formula & space group & case & functional & remark & result \\
\hline
Zr3Sn2Se8 & C2/m & indium substituting for tin (InSn) & DD-RSH-CAM & further charges may be stable & transition level above valence band (+1/-1) 0.48 eV; transition level below conduction band (+1/-1) 0.38 eV \\
NdOCl (neodymium oxychloride) & P4/nmm & oxygen-on-chlorine antisite (OCl) & DFT-HSE06 & 4f levels left out & transition level above valence band (+1/0) 2.06 eV; transition level below conduction band (+1/0) 4.01 eV; transition level above valence band (0/-1) 2.39 eV; transition level below conduction band (0/-1) 3.67 eV \\
Ba2PtZrO6 & Fm-3m & platinum-on-barium antisite (PtBa) & r2SCAN with HSE06 band edges & - & transition level above valence band (+1/0) 0.76 eV \\
Ca2Zr3O8 & C2/m & niobium substituting for zirconium (NbZr), 4h site at (0, 0.26, 0.5) & r2SCAN with HSE06 band edges & - & transition level above valence band (+1/0) 4.39 eV; transition level below conduction band (+1/0) 1.01 eV; transition level above valence band (0/-1) 4.84 eV; transition level below conduction band (0/-1) 0.56 eV; transition level above valence band (-1/-2) 5.34 eV; transition level below conduction band (-1/-2) 0.05 eV \\
CdAl4As4Se & R3m & vacancy on the aluminum sublattice (VAl), Wyckoff position 3a (0, 0, 0.59) & DFT-HSE06 & - & transition level above valence band (+3/+2) 0.15 eV; transition level below conduction band (+3/+2) 2.08 eV \\
NaTa3O8 & Ibam & tungsten substituting for tantalum (WTa), 8j site at (0.24, 0.26, 0) & DD-RSH-CAM & - & transition level above valence band (0/-1) 4.43 eV; transition level below conduction band (0/-1) 0.79 eV \\
BaMgAsF & P4/nmm & chromium substituting for magnesium (CrMg) & DD-RSH-CAM & - & transition level above valence band (+2/+1) 0.03 eV; transition level below conduction band (+2/+1) 2.60 eV; transition level above valence band (+1/0) 0.46 eV; transition level below conduction band (+1/0) 2.17 eV; transition level above valence band (0/-1) 1.75 eV; transition level below conduction band (0/-1) 0.88 eV \\
Cu2ZnSiTe2S2 & C2 & vanadium substituting for zinc & DD-RSH-CAM & - & transition level above valence band (+1/0) 0.23 eV; transition level below conduction band (+1/0) 1.89 eV \\